[r2SCAN-L] Sc2AgSn in Fm-3m, no. 225, constrained to the Y2AgSn lattice: theoretical band gap = 0.00 eV
[HSE06 hybrid DFT] NaIrTe2 in P6_3/mmc, no. 194, (0001) in-plane biaxial strain of +0.75%: theoretical band gap = 1.01 eV
[HSE06 hybrid DFT] Lu4CS2 in Cmmm, no. 65: theoretical band gap = 0.00 eV
[HISS+SOC] ordered Cd0.5Zn0.5S0.75Te0.25 in R3m, no. 160, (0001) in-plane biaxial strain of -2%: theoretical band gap = 0.36 eV
[r2SCAN+D3(BJ)-ATM] Ti5MoCN5 in P3m1, no. 156: theoretical band gap = 0.00 eV
[vdW-DF3-opt1] CuC2N3 in Cmcm, no. 63, (001) in-plane biaxial strain of +2%, no out-of-plane cell relaxation (remark: doubtful: it relaxed to a cell whose proportions differ from the given one's by over 8%): theoretical band gap = 2.02 eV
[PBEsol+DMFT] Fe6BSiGe in P-6, no. 174: theoretical band gap = 0.00 eV
[HISS] Cu2In in Cmcm, no. 63, at a pressure of 8 GPa: theoretical band gap = 0.00 eV
[HSE06 hybrid DFT] La2IrGaSb in P4/mmm, no. 123, constrained to the La2CoGaSb lattice: theoretical band gap = 0.00 eV
[r2SCAN meta-GGA] HfMg5 in P2/m, no. 10: theoretical band gap = 0.00 eV
[BEEF-vdW] Hf2Nb2In in I4/mmm, no. 139: theoretical band gap = 0.00 eV
[SOGGA] ordered Al2Se0.5S2.5 in P1, no. 1: theoretical band gap = 2.72 eV